According to r2SCAN+rVV10, a parallel bilayer of CdI2-type ZnCl2 on GaS with its upper layer shifted 5/12 of the cell's long diagonal from AbbA AbC stacking (sites lettered from the bottom, anions in capitals, strained to a common lattice, AbbA BcA is at 1/3) (remark: not checked against measurements) has a ΔE relative to the AbbA BcA configuration of 6.23 meV per unit cell, a vertical distance between the nearest atomic planes of adjacent layers of 3.219 Å and a potential step ΔV (upper minus lower vacuum) of 70.1 mV.